Computed values

When an O vacancy in θ-Al₂O₃ (on the O site with 3 Al neighbours at a mean 1.79 Å, net spin 0 μB at charge 0 and 1 μB at charge -1) is calculated with HISS (remark: such barriers missed their lab check, and real ones can be far lower), the classical electron trapping barrier from configuration-coordinate potential energy curves, defect charge 0 before capture is 0.13 eV and the Marcus barrier height for electron trapping at the defect with charge 0 is 0.12 eV. We ran RPBE-D3//r²SCAN+rVV10 on adsorbed AsH₃ on hydroxylated hexagonal-phase La₂O₃(0001) with a hydroxyl density of 10.0 OH nm⁻² (coverage 0.83 per nm², intact) (remark: not checked against measurements; one of several forms of this termination; the surface is metastable, as it has a lower form; a bond of the surface opens) and found that its adsorption energy E_ads (negative = exothermic) is -0.37 eV. When the surface reaction CpAl(N(CH₃)₂)2(ads) → Al(N(CH₃)₂)2(ads) + Cp(ads) on Al/Ru-terminated RuAl(110) is calculated with harmonic transition-state theory on rev-vdW-DF2 (remark: this method missed its lab check on barriers; an adsorbate's ring lies on the surface, and has nearly left its metal), the log10 k_fwd (s⁻¹) at 200 °C is 6.3, the log10 k_fwd (s⁻¹) at 300 °C is 7.7 and the log10 k_fwd (s⁻¹) at 400 °C is 8.7. We ran HSE06 on r²SCAN+rVV10 geometries on tetragonal (P42/nmc) Hf0.5Zr0.5O2 with Ca on 6.25% of the cation sites and compensating vacancies on 3.12% of the O sites (clamped to the polar phase's (111) plane at 0% biaxial strain, in its own lowest orientation, one quasi-random Hf15Zr15Ca2O62 cell) (remark: not checked against measurements; the tetragonal cell is distorted, and is tetragonal only on average) and found that its HOMO offset relative to the polar Pca2_1 film, with levels aligned at the anions is -0.01 eV and its CBM relative to the polar Pca21 film's CBM, anion-aligned is 0.49 eV.